SiBr4 adsorbed on Si(100)-(2×1), with one H on each dimer atom, coverage 0.85 per nm², intact / ωB97M-V//r2SCAN+rVV10 (remark: not checked against measurements) / adsorption energy, negative when adsorption is favourable -0.47 eV
MeNH2 adsorbed on α-quartz SiO2(0001) with 9.7 geminal silanols per nm², associative (non-dissociative) adsorption at 0.70 nm⁻² / ωB97M-V//r2SCAN+rVV10 (remark: the same calculation in r2SCAN+rVV10 missed its lab check) / adsorption energy, negative when adsorption is favourable -0.61 eV
atomic H adsorbed on 4H-SiC(000-1), with one H on each top C atom, at an adsorbate coverage of 1.02 per square nanometre / HSE06-D3//r2SCAN+rVV10 (remark: not checked against measurements) / adsorption energy, negative when adsorption is favourable -0.03 eV / adsorption energy referenced to half a gas-phase H$_2$ molecule 2.23 eV
O$_2$ adsorbate on a hydroxylated monoclinic HfO$_2$(001) surface with a bridging OH coverage of 7.6 per nm², associative (non-dissociative) adsorption at 0.95 nm⁻² / ωB97M-V//r2SCAN+rVV10 (remark: not checked against measurements) / adsorption energy, negative when adsorption is favourable -0.19 eV
butanal adsorbed on amorphous Al2O3 with 7.2 OH per nm², associative (non-dissociative) adsorption at 0.90 nm⁻² / r2SCAN+rVV10 (remark: not checked against measurements; one small patch, and a learned potential made the glass; the surface is metastable, as it has a lower form) / adsorption energy, negative when adsorption is favourable -1.21 eV
O2 adsorbed on Si-terminated tetragonal MoSi2(112) / r2SCAN+rVV10//rev-vdW-DF2 (remark: the same calculation in rev-vdW-DF2 missed its lab check; the surface itself rearranges; some starts fell apart, so it may be short-lived) / surface binding energy of the adsorbate, E$_b$ (negative if bound) -2.31 eV / formation energy w.r.t. H$_2$O(g) + H$_2$(g) 2.66 eV
Si2H6 adsorbed on amorphous InGaZnO4 with 6.9 OH per nm², coverage 0.86 per nm², intact / HSE06-D3//r2SCAN+rVV10 (remark: not checked against measurements; one small patch, and a learned potential made the glass; the surface is metastable, as it has a lower form; at best metastable, as a reacted form is lower in r2SCAN+rVV10) / adsorption energy, negative when adsorption is favourable -0.63 eV
BCl$_3$ on fluorinated monoclinic ZrO$_2$(-111) with 18.0 F/nm², associative (non-dissociative) adsorption at 0.75 nm⁻² / RPBE-D3//r2SCAN+rVV10 (remark: not checked against measurements; the surface is metastable, as it has a lower form; a bond of the surface opens) / adsorption energy, negative when adsorption is favourable 0.43 eV
C$_6$H$_6$ adsorbed on CN-precovered Mo(110) with 4.5 CN per nm², slab area 1.12 × 10⁻¹⁴ cm² per cell / RPBE//rev-vdW-DF2 (remark: the same calculation in rev-vdW-DF2 missed its lab check on clean surfaces; the layer rearranges into a higher form than its reference, and a lower one may exist) / surface binding energy of the adsorbate, E$_b$ (negative if bound) 0.08 eV / shift in adsorption energy vs. the clean surface (positive if weaker) 1.02 eV
SiH3(NiPr2) adsorbed on hydroxylated hexagonal La2O3(0001), with 10.0 OH per nm², coverage 0.83 per nm², intact / RPBE-D3//r2SCAN+rVV10 (remark: not checked against measurements; one of several forms of this termination; the surface is metastable, as it has a lower form) / adsorption energy, negative when adsorption is favourable -0.76 eV
RhCp(CO)2 adsorbed on Rh(111) precovered with 5.7 NH per nm², 1.57 nm² cell / optB88-vdW//rev-vdW-DF2 (remark: the same calculation in rev-vdW-DF2 missed its lab check on clean surfaces) / surface binding energy of the adsorbate, E$_b$ (negative if bound) -2.49 eV
adsorbed SiHI$_3$ on Si–Ti-terminated C54-TiSi$_2$(131) (lattice constants ordered a < b < c) / rev-vdW-DF2 (remark: this method missed its lab check; an adsorbate has partly split; some starts fell apart, so it may be short-lived) / surface binding energy of the adsorbate, E$_b$ (negative if bound) -2.63 eV / formation energy E$_f$ with respect to gaseous HI, SiH$_4$ and H$_2$ -4.64 eV
NH2 adsorbed on bare Ni(111), coverage 1.20 per nm², intact / RPBE (remark: the same calculation in r2SCAN+rVV10 missed its lab check) / adsorption energy, negative when adsorption is favourable -2.39 eV
SiCl2 adsorbed on Ni/Si-terminated NiSi(010) (axes b < a < c) / r2SCAN+rVV10//rev-vdW-DF2 (remark: the same calculation in rev-vdW-DF2 missed its lab check) / surface binding energy of the adsorbate, E$_b$ (negative if bound) -3.19 eV / formation energy E$_f$ with respect to gaseous HCl, SiH$_4$ and H$_2$ -3.10 eV
AlEt3 adsorbed on Si0.5Ge0.5(100)-(2×1), with one H on each dimer atom, associative (non-dissociative) adsorption at 0.82 nm⁻² / ωB97M-V//r2SCAN+rVV10 (remark: not checked against measurements; one random arrangement of the alloy; counts from the monomer, though the vapour can be largely dimers; at best metastable, as a reacted form is lower in r2SCAN+rVV10) / adsorption energy, negative when adsorption is favourable -0.81 eV
adsorbed CH$_3$C(O)CHCCH$_2$ on Sc–Si-terminated ScSi(010) (lattice constants ordered c < a < b) / rev-vdW-DF2 (remark: this method missed its lab check; the program warned about an electronic state) / surface binding energy of the adsorbate, E$_b$ (negative if bound) -3.72 eV / formation energy E$_f$ with respect to gaseous CH$_4$, H$_2$O and H$_2$ 3.56 eV
Al[iPrNC(CH3)NiPr](CH$_3$)$_2$ on the (110) face of NiAl exposing both Al and Ni atoms, iPr-amd: N,N'-diisopropylacetamidinate / rev-vdW-DF2 (remark: this method missed its lab check) / surface binding energy of the adsorbate, E$_b$ (negative if bound) -0.82 eV / energy of formation from Al(s), CH$_4$(g), NH$_3$(g) and H$_2$(g) 5.86 eV
AlHMe2 adsorbed on TiN(111), with a full layer of NH in the places of the next N, associative (non-dissociative) adsorption at 1.08 nm⁻² / r2SCAN+rVV10 (remark: not checked against measurements; an idealized termination; counts from the monomer, though the vapour can be largely dimers; at best metastable, as a reacted form is lower in r2SCAN+rVV10) / adsorption energy, negative when adsorption is favourable -1.19 eV
adsorbed SiH$_2$Cl$_2$ on the Si-terminated (011) surface of MnP-type RhSi (axis convention b < a < c) / optB88-vdW//rev-vdW-DF2 (remark: the same calculation in rev-vdW-DF2 missed its lab check; some starts fell apart, so it may be short-lived) / surface binding energy of the adsorbate, E$_b$ (negative if bound) -0.54 eV / formation energy E$_f$ with respect to gaseous HCl, SiH$_4$ and H$_2$ -2.19 eV
AlH(CH$_3$)Br adsorbed on the (110) facet of Al$_3$Ta with Al as the terminating layer / rev-vdW-DF2 (remark: this method missed its lab check) / surface binding energy of the adsorbate, E$_b$ (negative if bound) -2.06 eV / energy of formation from Al(s), HBr(g), CH$_4$(g) and H$_2$(g) -2.08 eV
AlMe3 adsorbed on amorphous Si2N2O with 1.7 NH2, 3.4 OH and 3.4 NH per nm², coverage 0.85 per nm², intact / RPBE-D3//r2SCAN+rVV10 (remark: not checked against measurements; one small patch, and a learned potential made the glass; counts from the monomer, though the vapour can be largely dimers; the surface is metastable, as it has a lower form) / adsorption energy, negative when adsorption is favourable -1.18 eV
Al(CH$_3$)$_3$/W(110) / RPBE//rev-vdW-DF2 (remark: the same calculation in rev-vdW-DF2 missed its lab check; some starts fell apart, so it may be short-lived) / surface binding energy of the adsorbate, E$_b$ (negative if bound) -0.60 eV / formation energy E$_f$ with respect to solid aluminum and gaseous CH$_4$ and H$_2$ 1.50 eV
Ir(EtCp)(cod) adsorbed on Ir(111) precovered with 5.6 NH per nm², 1.61 nm² cell, cod: 1,5-cyclooctadiene / optB88-vdW//rev-vdW-DF2 (remark: the same calculation in rev-vdW-DF2 missed its lab check on clean surfaces; the layer has a lower arrangement that the search missed; the search may have missed a lower arrangement of the layer) / surface binding energy of the adsorbate, E$_b$ (negative if bound) -1.37 eV